Simulation summary

r²SCAN+SOC gives La2Zn3Si (space group Fmmm) a density of states within about 0.4 eV of the Fermi energy of 0.728 states/eV per atom. GGA-PBEsol gives intermetallic Pb<sub>9</sub>SnBi<sub>2</sub> (space group P4/mmm) (fixed In<sub>9</sub>SnBi<sub>2</sub> cell) (remark: doubtful: the k-mesh, or the interpolation on it, may be too coarse) a density of states within about 0.4 eV of the Fermi energy of 0.464 states/eV per atom.